Simulation summary

Within DFT-PBEsol, Nb$_2$Ni$_2$GeSi in P4mm is found to have a near-Fermi-level density of states (DOS, window half-width ≈ 0.4 eV) of 0.701 states/eV per atom.

Within DFT-r2SCAN, Sc$_4$CSn$_2$(001) in I4/mmm (7.4 Å thin film) is found to have an avg. NN distance r$_{NN}$ of 2.489 Å, a separation of the film's two opposite outermost atomic planes of 4.496 Å and a shortest interatomic distance of 2.225 Å.

Within SG4, Ti3W2Rh in P4/mmm is found to have a near-Fermi-level density of states (DOS, window half-width ≈ 0.4 eV) of 0.957 states/eV per atom.

VIr$_3$In$_2$ in P4/mmm was studied in vdW-DF-cx, where its near-Fermi-level density of states (DOS, window half-width ≈ 0.2 eV) equals 0.684 states/eV per atom.

Ir$_2$NiO$_6$(001) in P4$_2$/mnm (18.5 Å thin film) was studied in DFT-PBEsol, where its avg. NN distance r$_{NN}$ equals 1.886 Å, its separation of the film's two opposite outermost atomic planes equals 18.35 Å and its shortest interatomic distance equals 1.749 Å.

PbSiGe16C2 in Pm was studied in DFT-PBEsol, where its near-Fermi-level density of states (DOS, window half-width ≈ 0.4 eV) equals 0.159 states/eV per atom and its SiGe$_8$C–PbGe$_8$C mixing energy (R3m endmembers as reference) equals 0.032 meV/atom.

Within N12, Ta$_2$Mo(100) in C2/m (16.0 Å thin film) is found to have a near-Fermi-level density of states (DOS, window half-width ≈ 0.2 eV) of 1.074 states/eV per atom.

Within DFT-r2SCAN, B$_4$P$_2$AsSb in R3m is found to have a cell length a of 3.384 Å and a c lattice constant of 33.25 Å.

Al substituting for Rh in NbRh3 in Pm-3m (16.7% Al) was studied in TPSS, where its near-Fermi-level density of states (DOS, window half-width ≈ 0.4 eV) equals 0.666 states/eV per atom.

Within DFT (LDA), the (0001) surface of Co2Si3 in P-3m1 (9.3 Å film) (remark: doubtful: a missing or small moment may come from starting with too little spin, or none) is found to have a workfunction of 4.80 eV.

Within r2SCAN+D3(BJ), Hf$_3$TaS$_2$Te$_5$Se in Pm is found to have a mean nearest-neighbour (NN) separation for hafnium of 2.532 Å.

Within DFT-HSE06, a vanadium substitutional on tin in Sr2PbO4-type Cd$_2$SnO$_4$ (1 in every 4 substituted) is found to have a cell length a of 5.544 Å, a length of lattice vector b of 9.892 Å, a c lattice constant of 3.172 Å, an average distance from the impurity site to the 6 nearest atoms of 1.971 Å and a volumetric strain based on volume per atom of -1.897 %.

Neutral ruthenium on the titanium site (site 1 of 3) in Ti$_5$TaRu$_6$ in Immm (simulation box of 24 atoms) was studied in DFT-r2SCAN, where its near-Fermi-level density of states (DOS, window half-width ≈ 0.4 eV) equals 0.515 states/eV per atom.

Within r2SCAN+rVV10, a 2D form of H$_2$CoO$_2$ in P$\bar{3}$m1 (3 layers thick) is found to have a thickness between the outermost atoms of 13.14 Å and an average interlayer spacing of 4.550 Å.

NaLiV$_2$Se$_3$S in C2/m was studied in DFT-HSE06, where its theoretical bandgap equals 0.70 eV.

Within PET-OMAD-S (machine-learned potential), a tin substitutional on iridium in Hf$_2$ZrIrN in Cmcm (1 in every 6 substituted) is found to have a substitutional energy of 1.09 eV.

Within MS1, MnCu3N in Pm-3m is found to have a near-Fermi-level density of states (DOS, window half-width ≈ 0.4 eV) of 0.560 states/eV per atom, a spin polarisation of the electronic states near the Fermi level of -33.60 % and a maximum local spin moment of 4.144 Bohr magnetons.

Within vdW-DF-cx, V$_2$RhPd$_2$(101) in I4/mmm (8.0 Å thin film) is found to have a net magnetic moment μ of 0.13 μB per atom.

Ga$_7$Te$_{10}$ in R32 was studied in DFT-HSE06, where its theoretical largest spacing between adjacent energy levels near the Fermi level equals 1.623 eV and its theoretical HOMO-LUMO gap equals 1.623 eV.

In the lab, Cr3Se4 (C2/m) shows an ordered moment of 4 μB (for Cr, 4.2 K, Cr I site). Within HSEsol, Cr3Se4 in P-1 is found to have a maximum local spin moment of 3.445 Bohr magnetons.

The neutral silver self-interstitial in Ag$_5$InF$_8$ in C2/m (simulation box of 28 atoms) was studied in r2SCAN+rVV10+SOC, where its theoretical HOMO-LUMO gap equals 0.000 eV.

KRhTe$_2$(10$\bar{1}$0) in P$\bar{3}$m1 (17.7 Å thin film) was studied in DFT-HSE06 (remark: doubtful: it includes the strain energy of another functional's geometry), where its surface energy equals 0.40 J m-2.

Within PBEsol+DMFT, Ti2NbVO8 in Imm2 is found to have a theoretical bandgap of 0.91 eV.

Within DFT-HSE06, MgBeSnPbP$_4$ in I$\bar{4}$ is found to have a theoretical bandgap of 1.36 eV.

Within r2SCAN+SOC, the (001) surface of Hf2Zr2C3 in P-1 (5.6 Å film) is found to have a near-Fermi-level density of states (DOS, window half-width ≈ 0.2 eV) of 0.719 states/eV per atom.

A neutral vacant zinc site (site 1 of 3) in Ca$_2$MgZn$_4$Al$_3$ in P$\bar{4}$m2 (simulation box of 30 atoms) was studied in DFT-r2SCAN, where its near-Fermi-level density of states (DOS, window half-width ≈ 0.4 eV) equals 0.420 states/eV per atom.

SrAg$_2$SbAs in P4/nmm was studied in DFT-PBEsol (remark: without LO-TO splitting), where its top zone-centre optical mode equals 179 cm⁻¹.

TaNb$_2$Mo$_3$(010) in Amm2 (4.8 Å thin film) was studied in DFT-PBEsol, where its near-Fermi-level density of states (DOS, window half-width ≈ 0.2 eV) equals 0.953 states/eV per atom.

Within DFT-PBEsol, a palladium substitutional on nickel (next to 2 Fe, 2 Mn and 8 Ni) in MnFeNi$_6$ in P4/mmm (1 in every 24 substituted) is found to have a cell length a of 3.517 Å, a c lattice constant of 7.037 Å, an average distance from the impurity site to the 12 nearest atoms of 2.532 Å and a volumetric strain based on volume per atom of 1.472 %.

KAuO$_2$(100) in Cmcm (6.5 Å thin film) was studied in DFT-PBEsol, where its IP equals 3.88 eV.

In$_5$GaP$_2$Sb$_4$ in Cm was studied in PET-MAD-S 1.6 (machine-learned potential), where its enthalpy of formation equals -0.24 eV/atom.

Zr$_2$CoS$_4$(010) in Cm (8.9 Å thin film) was studied in DFT-PBEsol, where its near-Fermi-level density of states (DOS, window half-width ≈ 0.2 eV) equals 0.397 states/eV per atom, its spin polarisation of the electronic states near the Fermi level equals -64.66 % and its maximum local spin moment equals 1.407 Bohr magnetons.